Simulation summary

Within DFT-r2SCAN, LaSc<sub>5</sub>Al<sub>3</sub> (P6<sub>3</sub>/mcm) is found to have a per-atom electron population of the occupied La(5d) states of 2.8, a centroid of the occupied La 5d PDOS (E<sub>F</sub> = 0) of -1.49 eV, a per-atom electron population of the occupied La(4f) states of 0.1, a centroid of the occupied La 4f PDOS (E<sub>F</sub> = 0) of -0.86 eV, a per-atom electron population of the occupied Sc(3d) states of 1.8 and a centroid of the occupied Sc 3d PDOS (E<sub>F</sub> = 0) of -1.24 eV.
Y<sub>2</sub>Rh<sub>3</sub>Ge (P6<sub>3</sub>/mmc) was studied in DFT-r2SCAN, where its reflectivity (450 nm) equals 57 %, its reflectivity (550 nm) equals 59 %, its reflectivity (633 nm) equals 54 % and its reflectivity (650 nm) equals 53 %.